Simulation summary

formula	space group	system	theory	volume [Å³/atom]
trigonal ordered Sn₀.₅Si₀.₅P	P3m1	-	PET-OMat-S (machine-learned potential)	28
rhombohedral Gd₂Fe₁₇B₃	R3̄m	-	PBE+U	13
trigonal Sr₃Zr₂NbO₉	P3̄m1	+2.25% uniaxial deformation along [112̄0]	PET-OMat-S (machine-learned potential)	14
rhombohedral Mo₆Al₇	R3̄m	-	SevenNet-0 (machine-learned potential)	15